- NbSi₂ (P6₄22, no. 181), (101̄2) face, outer planes as cut: Si/NbSi/Nb/NbSi at depths of 0.0/0.4/0.8/1.3 Å: r²SCAN+rVV10//rev-vdW-DF2 (remark: not checked against measurements) work function 4.3 eV; vs lab value: NbSi2 (P6222): work function = 4.19 eV (298 K)
- Cl-adsorbed Ir(111) (θ = 15.7 Cl/nm², initially adsorbate-free surface), reaction 1/2 Cl2(g) → Cl(surface), surface unit cell of 0.76 nm²: r²SCAN+rVV10 (remark: this method missed its lab check; a rebuilt layer, which a real surface needn't reach) mean reaction energy (from zero up to this coverage) -1.25 eV, mean reaction energy (from 11.8 per nm² up to this coverage) -0.50 eV
- one Pt atom on free-standing graphene with a single C vacancy whose 3 rim atoms are replaced by N: RPBE on r²SCAN+rVV10 geometries (remark: the same calculation in r2SCAN+rVV10 missed its lab check) binding energy (at its deepest site, against the free atom, positive if bound) 2.19 eV, energy relative to the free atom (at the transition state for passing through) 0.15 eV, energy relative to an adatom on the pristine sheet (at its deepest site) -1.10 eV, energy relative to an adatom on the pristine sheet (at the transition state for passing through) 1.24 eV
- a-InGaZnO₄ slab with 6.9 surface OH per nm², reaction [C6H6N]* + MoO2Cl2 → Cl* + [C6H6N]MoO2Cl at a full inhibitor layer of aniline (bound by aniline + OH* → C6H6N* + H2O; 4.3 per nm²), less one molecule per cell,, at a gas pressure of 10 Pa, in a 1.16 nm² simulation cell: transition-state theory on r²SCAN+rVV10 (remark: not checked against measurements; an unconfirmed saddle; in the adsorbed product the ligand only bridges to the surface; one patch of a glass that a learned potential made; the slab has a lower form; with estimated vibrations) log10 of the net rate per site in s⁻¹, ignoring competing reactions (250 °C) -2.5, log10 of the net rate per site in s⁻¹, ignoring competing reactions (400 °C) -0.8, log10 of the net rate per site in s⁻¹, ignoring competing reactions (550 °C) 0.2
- amorphous carbon-doped silicon oxide (SiCOH) with a methyl/Si molar ratio of one third (represented by Si₃₀C₁₀O₅₅H₃₀), one CH4 molecule, TS structure, migration bottleneck in one model cell, d(center–nearest atom) = 1.53 Å in the pristine glass, shortest contact r(H···H) = 2.12 Å: r²SCAN+rVV10 (remark: the glass is a bond-switching model; a lower path may be missing) harmonic wavenumber of the guest with the glass held still (7th highest mode) 1340 cm-1, harmonic wavenumber of the guest with the glass held still (8th highest mode) 1320 cm-1, harmonic wavenumber of the guest with the glass held still (9th highest mode) 1320 cm-1, harmonic wavenumber of the guest with the glass held still (10th highest mode) 360 cm-1, harmonic wavenumber of the guest with the glass held still (11th highest mode) 280 cm-1, harmonic wavenumber of the guest with the glass held still (12th highest mode) 250 cm-1
- CH₂C(O)CHCCHC on the (0001) surface of ruthenium: optB88-vdW//rev-vdW-DF2 (remark: the same calculation in rev-vdW-DF2 missed its lab check) formation energy (against CH4(g), H2O(g) and H2(g)) 5.29 eV
- diamond cubic Si, substitutional Sn impurity paired with a substitutional In impurity (Sn_Si–In_Si), charge 0, spin 1/2, about C3v symmetry, nucleus: Sn with 3 Si at 2.52 Å and 1 In at 2.80 Å, part of the defect and with the most spin: HSE06 (remark: the isotropic part lacks core polarization) principal ¹¹⁹Sn hyperfine value (smallest in size) 117 MHz, principal ¹¹⁹Sn hyperfine value (middle in size) 117 MHz, principal ¹¹⁹Sn hyperfine value (largest in size) -732 MHz
- amorphous organosilicate dielectric (SiCOH) averaging 0.67 methyl groups per silicon atom (simulated as Si₂₇C₁₈O₄₅H₅₄), one HCl molecule, at the minimum-energy site of one simulation cell, centre 2.93 Å from the closest atom of the guest-free glass, closest contact H···O = 1.85 Å: PBE0-D3(BJ) on r²SCAN+rVV10 geometries (remark: not checked against measurements; the glass is a bond-switching model) solution energy (from the free gas, negative if bound) -0.43 eV
- gaseous CoClBr⁻, triplet, anion of: bromochlorocobalt: ωB97X-D3(BJ) Hirshfeld charge on the Co atom -0.10 e, Hirshfeld charge on the Cl atom -0.45 e, Hirshfeld charge on the Br atom -0.46 e, Hirshfeld spin population on the Co atom 1.93, Hirshfeld spin population on the Cl atom 0.04, Hirshfeld spin population on the Br atom 0.03
- TiN (Fm3̄m, no. 225), Li substituting for Ti (Li_Ti), chemical-potential range limited by precipitation of the pure elements or by vacancies forming spontaneously, without other compounds as competing phases: PBEsol on r²SCAN geometries (remark: not checked against measurements) solution energy (Ti-rich, Li from bulk Li) 0.51 eV, solution energy (N-rich, Li from bulk Li) -2.02 eV
- Mn6 cluster adsorbed on clean GaN(101̄0), unreacted adsorbed state: HSE06+D3(BJ)//r²SCAN+rVV10 (remark: the same calculation in r2SCAN+rVV10 missed its lab check; a larger cell may hold a lower, longer shape; the flat form isn't level) energy of the heaped or upright form less the flat-lying form 0.36 eV
- electron-impact cracking of CrOCl₄ gas to CrOCl₃⁺ + Cl + 2e⁻: ωB97M-V//ωB97X-D3(BJ) (remark: not checked against measurements; the double hybrid and the other functionals disagree; spin-contaminated) thermochemical threshold energy at 0 K 10.89 eV
- isolated neutral Si–Cu atom pair, lowest potential curve found, separated-atom asymptote set to zero: scalar-relativistic LDA (remark: not checked against measurements) interaction energy (0.2 Å apart) 7730.8 eV, interaction energy (0.25 Å apart) 4876.9 eV, interaction energy (0.3 Å apart) 3182.2 eV, interaction energy (0.35 Å apart) 2152.5 eV, interaction energy (0.4 Å apart) 1495.5 eV, interaction energy (0.45 Å apart) 1068.0 eV
- bare (1̄11) surface of monoclinic HfO₂, C atom (bonded to 4 F) of intact adsorbed CF4, adsorption density 0.76 nm⁻²: PBEsol ΔSCF on r²SCAN+rVV10 geometries (remark: not checked against measurements; less sure, as electrons probably drifted into a level that the hole pulls down) core-level C 1s binding-energy shift (relative to C bonded to 4 F in gaseous CF4) -0.51 eV
- AuGa (Pnma, no. 62), r2SCAN-optimized geometry with lattice parameters b < a < c: r2SCAN mean Fermi velocity 11.1 ×10⁵ m/s
- AlCl₃(ads) on β-Si₃N₄(0001), surface termination 6.0 NH₂/nm² + 6.0 NH/nm², molecularly adsorbed at 0.67 per nm²: RPBE-D3//r²SCAN+rVV10 (remark: not checked against measurements; counts from the monomer, though the vapour can be largely dimers) adsorption energy (negative if bound) -2.24 eV
- clean Cu(111) single-crystal surface, ordered monolayer of the phosphonic acid C10H6F17O3P (R-PO(OH)2 → RPO3H* + ½ H2, R = 1H,1H,2H,2H-perfluorodecyl), coverage 3.04 molecules nm⁻², 1 per surface cell: rev-vdW-DF2 (remark: this kind of calculation missed its lab check; such tilts were far too large) tilt of the tails from the surface normal 39 degrees
- diamond-cubic Ge, substitutional Bi impurity (Bi_Ge): r²SCAN with HSE06 band edges (remark: this method missed its lab check) highest stable charge 1 e, lowest stable charge 0.00 e
- HfSb (P213), r2SCAN structure: r²SCAN with spin–orbit coupling + Boltzmann transport with a constant relaxation time (remark: the same calculation in r2SCAN missed its lab check on Hall coefficients for a constant mean free path; the mean Hall coefficient's sign depends on the scattering that is assumed) ordinary weak-field Hall coefficient at 295 K (negative if electron-like) -1.64 ×10⁻¹⁰ m³/C
- amorphous In-Zn oxide (In:Zn = 1:1), In atom (with a share of the trapped electrons; neighbours O at 2.12, 2.15, 2.20 and 2.33 Å; nearest metal In at 2.95 Å; 5.94 Å from the defect) at interstitial H (charge -1; as a hydroxyl; nearest metals Zn at 2.2 Å, Zn at 2.4 Å, In at 2.6 Å, In at 2.6 Å and In at 2.7 Å): r²SCAN ΔSCF (remark: not checked against measurements; a learned potential made the glass; metals trap two of the electrons, and in HSE06 such forms are almost never as stable as charge +1; includes a lasting rearrangement of the glass; without the cell's charged background, about 0.2 eV higher per unit of positive charge) core-level In 3d binding-energy shift (relative to its element's mean in the defect-free film) -0.03 eV
- the gas-phase reaction P(NEt2)3 + H2O → P(NEt2)2(OH) + HNEt2: transition-state theory on ωB97M(2)//PBE0-D3(BJ) (remark: not checked against measurements; the barrier from the reactants' complex may be much higher) log10 of the rate per molecule in s⁻¹ under 100 Pa of the co-reactant (200 °C) -13.0, log10 of the rate per molecule in s⁻¹ under 100 Pa of the co-reactant (300 °C) -10.4, log10 of the rate per molecule in s⁻¹ under 100 Pa of the co-reactant (400 °C) -8.6
- the aqueous cleavage of the Ge-O bond of Ge(OH)3-OGe(OH)3 (a cluster model of GeO2) by H2PO4⁻, 3 further explicit waters, etchant at 1 mol/L, an alternative to the lowest path found, associative path: ωB97M-V/C-PCM//B3LYP-D4 (remark: this method missed its lab check) Gibbs energy barrier at 25 °C (largest rise from the reactants or any minimum reached first) 43.3 kJ/mol
- a-Al₂O₃ slab with 7.2 surface OH per nm², reaction Mo(CO)6 → Mo(CO)5* + CO at a full inhibitor layer of methanethiol (bound by MeSH + OH* → CH3S* + H2O; 4.5 per nm²), at a gas pressure of 10 Pa, in a 1.11 nm² simulation cell: transition-state theory on r²SCAN+rVV10 (remark: not checked against measurements; from a constrained structure, not a true saddle; one patch of a glass that a learned potential made; the slab has a lower form; with estimated vibrations) log10 of the prefactor of the reaction from the adsorbed state in s⁻¹ (250 °C) 12.9, log10 of the rate constant of the reaction from the adsorbed state in s⁻¹ (250 °C) -14.9
- substitutional B atom in the top layer of W(110): rev-vdW-DF2 (remark: this method missed its lab check on pure metals) substitution energy (B taken from gaseous BH3 minus 3/2 H2, W returned to solid W) -0.12 eV, segregation energy (from the like site 4.4 Å deep, negative if this site is favored) -1.58 eV
- HfZrO4 (Pc), C on O's site next to Si on Hf's site, polar orthorhombic phase, Hf and Zr in alternate (001) planes, charge -2, on the O site with 2 Hf at 2.13 to 2.25 Å and 2 Zr at 2.13 to 2.26 Å: r2SCAN Bader charge of O (one atom 1.9 Å from the defect's centre) -1.47 e, Bader charge of O (one atom 2.3 Å from the defect's centre) -1.51 e, Bader charge of O (one atom 2.4 Å from the defect's centre) -1.51 e, Bader charge of Zr (one atom 2.5 Å from the defect's centre) 2.52 e, Bader charge of O (one atom 2.6 Å from the defect's centre) -1.27 e, Bader charge of O (one atom 2.8 Å from the defect's centre) -1.26 e
- the gas-phase dissociative ionization e⁻ + ZrF4(NCMe) → ZrF3(NCMe)⁺ + F + 2 e⁻, NCMe: acetonitrile: ωB97M-V//ωB97X-D3(BJ) (remark: not checked against measurements) thermochemical threshold energy at 0 K 12.27 eV
- polar orthorhombic Hf₀.₅Zr₀.₅O₂ (space group 29) with cation-site Sc at 6.25% and compensating O vacancies on 1.56% of the O sublattice, (111) film, -3% biaxial strain, Hf₁₅Zr₁₅Sc₂O₆₃ SQS cell, homogeneous polarization switching with polar and spacer layers interchanged: r²SCAN+rVV10 (remark: this method missed its lab check; real films switch at far lower fields) intrinsic coercive field from the path's steepest slope (forward) 9.9 MV/cm, intrinsic coercive field from the path's steepest slope (backward) 8.0 MV/cm
- RhAl (Pm-3m), free-standing 1.46 nm diameter [100] nanowire, 38 atoms per repeat, as Al19Rh19: r2SCAN density of states at the Fermi level 0.206 states/(eV atom)
- BN (F-43m), vacancy of B, charge -1, spin 1, about Cs symmetry, nucleus: B with 4 N at 1.49 to 1.58 Å, 3.06 Å from the atom with the most spin: HSE06 (remark: in a test radical the isotropic part was over 25% off the all-electron value) isotropic ¹¹B hyperfine coupling a -6.20 MHz, axial ¹¹B hyperfine coupling b (A∥ = a + 2b) 0.84 MHz
- gas-phase ion-pair dissociation e⁻ + TiOBr₂ → TiBr₂⁺ + O⁻ + e⁻: r²SCAN-D4//ωB97X-D3(BJ) (remark: not checked against measurements) thermochemical threshold energy at 0 K 13.14 eV
- gas-phase ion-pair formation e⁻ + SnHEt → SnH⁻ + C2H5⁺ + e⁻: B2GP-PLYP-D3(BJ)//ωB97X-D3(BJ) (remark: not checked against measurements) thermochemical threshold energy at 0 K 9.10 eV
- hydroxylated m-ZrO₂(1̄11) surface (4.5 bridging OH/nm²), tricarbonyl(trimethylenemethane)ruthenium adsorbed on a full inhibitor layer of aniline (bound by aniline + OH* → C6H6N* + H2O; 2.3 per nm²), less one molecule per cell,, 1.33 nm² surface unit cell: rev-vdW-DF2//r²SCAN+rVV10 (remark: not checked against measurements) molecular adsorption energy (negative if bound) -0.80 eV